| Compound | System | Theory | Remark | Result |
|---|---|---|---|---|
| amorphous Si3N4 film surface with NH2 and NH site densities of 4.3 and 4.3 nm⁻², respectively | reaction N-H* + SiHCl3 → N-SiHCl2* + HCl, surface cell area 1.16 nm², p = 10 Pa | transition-state theory on rev-vdW-DF2//r2SCAN+rVV10 | this method missed its lab check on sticking probabilities; includes a surface proton's move; its edge-sharing tetrahedra may be unusually reactive; one patch of a glass that a learned potential made; the adsorbed by-product has given its proton to another atom; the slab has a lower form | log10 of the net turnover frequency in s⁻¹ at 150 °C, neglecting competing reactions 2.7; log10 of the net turnover frequency in s⁻¹ at 250 °C, neglecting competing reactions 2.0; log10 of the net turnover frequency in s⁻¹ at 350 °C, neglecting competing reactions 1.5; log10 of the net turnover frequency in s⁻¹ at 450 °C, neglecting competing reactions 1.1 |
| amorphous Al2O3 film surface with an areal OH density of 7.2/nm² | reaction Mo(C6H6)2 → Mo(C6H6)* + C6H6 at a full inhibitor layer of aniline (bound by aniline + OH* → C6H6N* + H2O; 4.5 per nm²), less one molecule per cell,, surface cell area 1.11 nm², p = 10 Pa | transition-state theory on rev-vdW-DF2//r2SCAN+rVV10 | not checked against measurements; a structure isn't fully relaxed; from a constrained structure, not a true saddle; one patch of a glass that a learned potential made; the constraint may raise the top; the slab has a lower form; with estimated vibrations | log10 of the net turnover frequency in s⁻¹ at 150 °C, neglecting competing reactions -53.7; log10 of the net turnover frequency in s⁻¹ at 250 °C, neglecting competing reactions -43.3; log10 of the net turnover frequency in s⁻¹ at 350 °C, neglecting competing reactions -36.2 |
| clean (110) surface of molybdenum | reaction C6H17N2Si* + H2 → SiMe2(NMe2)2 + H* at a full inhibitor layer of bis(dimethylamino)dimethylsilane (bound by SiMe2(NMe2)2 → SiC6H17N2* + ½ H2; 2.0 per nm²), surface cell area 1.54 nm², p = 10 Pa | transition-state theory on optB88-vdW//r2SCAN+rVV10 | r2SCAN+rVV10 missed its lab check on layers' densities and losses; a barrierless path may exist; a higher saddle may lie on the way; the loss may only thin the layer | log10 of the net turnover frequency in s⁻¹ at 150 °C, neglecting competing reactions 0.7; log10 of the net turnover frequency in s⁻¹ at 250 °C, neglecting competing reactions 2.1; log10 of the net turnover frequency in s⁻¹ at 350 °C, neglecting competing reactions 2.1; log10 of the net turnover frequency in s⁻¹ at 450 °C, neglecting competing reactions 2.2 |
| amorphous SiO2 with 4.1 OH per nm², carrying the product of Ru(chd)(CO)3 → Ru(chd)(CO)2* + CO | reaction Ru(chd)(CO)2* + H2 → Ru(chd)(CO)2(H2) (which leaves the surface), surface cell area 1.45 nm², p = 10 Pa | transition-state theory on rev-vdW-DF2//r2SCAN+rVV10 | not checked against measurements; a higher saddle may lie on the way; one patch of a glass that a learned potential made; the precursor's own reaction is doubtful; the slab has a lower form | log10 of the net turnover frequency in s⁻¹ at 150 °C, neglecting competing reactions 1.2; log10 of the net turnover frequency in s⁻¹ at 250 °C, neglecting competing reactions 1.9; log10 of the net turnover frequency in s⁻¹ at 350 °C, neglecting competing reactions 2.3; log10 of the net turnover frequency in s⁻¹ at 450 °C, neglecting competing reactions 2.7 |
| clean (111) surface of copper | reaction Hf(NMe2)4 → Hf(NMe2)3* + NMe2* (Hf(NMe2)4 = tetrakis(dimethylamido)hafnium) at a full inhibitor layer of butylphosphonic acid (bound by BuPO3H2 → PC4H10O3* + ½ H2; 5.4 per nm²), surface cell area 1.48 nm², p = 10 Pa | transition-state theory on optB88-vdW//r2SCAN+rVV10 | not checked against measurements; a surface atom is drawn up, over an unknown barrier; from a constrained structure, not a true saddle; its electronic state is in doubt; the final products' energy is unknown; with estimated vibrations | log10 of the net turnover frequency in s⁻¹ at 150 °C, neglecting competing reactions -41.9; log10 of the net turnover frequency in s⁻¹ at 250 °C, neglecting competing reactions -34.9; log10 of the net turnover frequency in s⁻¹ at 350 °C, neglecting competing reactions -30.2 |
| clean (110) surface of tungsten | reaction HfCl4 → HfCl3* + Cl* at a full inhibitor layer of butylphosphonic acid (bound by BuPO3H2 → PC4H10O3* + ½ H2; 5.4 per nm²), surface cell area 1.48 nm², p = 10 Pa | transition-state theory on optB88-vdW//r2SCAN+rVV10 | not checked against measurements; from a constrained structure, not a true saddle; includes a rearrangement of the surface; the inhibitors move aside, over an unknown barrier; the product can fall back, so it assumes a further step that takes 1 s; the top may be a constrained point on the way into the layer; with estimated vibrations | log10 of the net turnover frequency in s⁻¹ at 150 °C, neglecting competing reactions -18.0; log10 of the net turnover frequency in s⁻¹ at 250 °C, neglecting competing reactions -14.7; log10 of the net turnover frequency in s⁻¹ at 350 °C, neglecting competing reactions -12.7 |
| clean (0001) surface of ruthenium | reaction [C6H13S]* + HfCp(NMe2)3 → NMe2* + [C6H13S]Hf(C5H5)(NMe2)2 (HfCp(NMe2)3 = (cyclopentadienyl)tris(dimethylamido)hafnium) at a full inhibitor layer of hexanethiol (bound by HexSH → C6H13S* + ½ H2; 5.7 per nm²), less one molecule per cell,, surface cell area 1.57 nm², p = 10 Pa | transition-state theory on r2SCAN+rVV10 | not checked against measurements; from a constrained structure, not a true saddle; the final products' energy is unknown; with estimated vibrations | log10 of the net turnover frequency in s⁻¹ at 150 °C, neglecting competing reactions -66.6; log10 of the net turnover frequency in s⁻¹ at 250 °C, neglecting competing reactions -55.2; log10 of the net turnover frequency in s⁻¹ at 350 °C, neglecting competing reactions -47.4 |
| amorphous InGaZnO4 film surface with an areal OH density of 6.9/nm² | reaction O-H* + Ru(EtCp)2 → O-Ru(EtCp)* + EtCpH (Ru(EtCp)2 = bis(ethylcyclopentadienyl)ruthenium) at a full inhibitor layer of (dimethylamino)trimethylsilane (bound by SiMe3(NMe2) + H* → SiC3H9* + C2H7N; 3.4 per nm²), less one molecule per cell,, surface cell area 1.16 nm², p = 10 Pa | transition-state theory on r2SCAN+rVV10 | not checked against measurements; one patch of a glass that a learned potential made; the slab has a lower form; with estimated vibrations | log10 of the net turnover frequency in s⁻¹ at 150 °C, neglecting competing reactions -41.9; log10 of the net turnover frequency in s⁻¹ at 250 °C, neglecting competing reactions -34.2; log10 of the net turnover frequency in s⁻¹ at 350 °C, neglecting competing reactions -29.0 |